Computed values

| Crystal | Space group | Case | Functional | Result |
|---|---|---|---|---|
| Ti-W-Pt compound Ti$_2$WPt$_3$ | P3m1, No. 156 | at 12 GPa | PBEsol | spin polarisation near the Fermi level -0.61 %; largest spin moment on one atom 0.162 μB |
| CaPb$_2$NP | P4/mmm, No. 123 | - | r²SCAN | volume 23.0 Å³ per atom |
| CsCl-type CoSi | Pm-3m | -4.5% biaxial strain in the (001) plane, other dimensions held | r²SCAN | mean Fermi velocity 3.497 10⁵ m/s; spin polarisation near the Fermi level -48.99 %; largest spin moment on one atom 0.680 μB; energy relative to the unstrained cell 67.76 meV/atom; mean in-plane stress, positive in tension -23.56 GPa |
| calcium gallium telluride Ca$_2$GaTe$_4$ | P2$_1$/m, No. 11 | lattice parameters set to Ba$_2$GaTe$_4$ values | GAM | density of states within about 0.4 eV of the Fermi level 0.115 states/eV per atom |